Compound; System; Method; Remark; Result
HCOOH adsorbed on Rh(211) precovered with 9.4 CO per nm²; 1.07 nm² cell; rev-vdW-DF2; this method missed its lab check on clean surfaces; "adsorption energy (negative values indicate binding) -0.75 eV; adsorption energy relative to that on the clean surface (positive = destabilized) 0.24 eV"
CH3 adsorbed on Ru(0001) precovered with 3.1 Me-amd per nm²; 1.59 nm² cell, Me-amd: N,N'-dimethylacetamidinate; rev-vdW-DF2; this method missed its lab check on clean surfaces; adsorption energy (negative values indicate binding) -1.89 eV
AlH3(N(CH3)3) adsorbed on Al-terminated RuAl(100) precovered with 5.6 Cl per nm²; 1.07 nm² cell; optB88-vdW//rev-vdW-DF2; "the same calculation in rev-vdW-DF2 missed its lab check on clean surfaces; the search may have missed a lower arrangement of the layer"; "adsorption energy (negative values indicate binding) -3.22 eV; adsorption energy relative to that on the clean surface (positive = destabilized) -1.15 eV"
Si2Cl6(ads) on TiSi2(111) (C54 phase, Si-terminated, precovered with N(CH3)2 at 3.7 × 10¹⁴ cm⁻²); 1.36 nm² cell; rev-vdW-DF2; this method missed its lab check on clean surfaces; "adsorption energy (negative values indicate binding) -0.48 eV; adsorption energy relative to that on the clean surface (positive = destabilized) 0.01 eV"